DFT results

tetragonal Hg3SeTe2 (No. 119) | DFT-LDA | shear modulus (Hill average) 13.97 GPa | Young's modulus (Hill average) 38.69 GPa | elastic constant C11 81.59 GPa | elastic constant C33 63.62 GPa | elastic constant C44 20.54 GPa | transverse speed of sound in a polycrystal 1.311 km/s